compound & symmetry & method & result \\
\hline
Ta5Nb3Pt2 & Amm2 & PBEsol & compression modulus 215 GPa \\
CaScSb & P4/nmm & HSE06 & density of states within about 0.2 eV of the Fermi energy 0.363 states/eV per atom \\